Simulation summary

## tetragonal CrTiN2 (P4/mmm), +3.6% uniaxial strain along [001]
DFT (r2SCAN) results
atomic volume: 9.5 Å3/atom

## monoclinic Ca7CoPt2O12 (C2)
PBE+U results
net magnetic moment μ: 0.14 Bohr magnetons per atom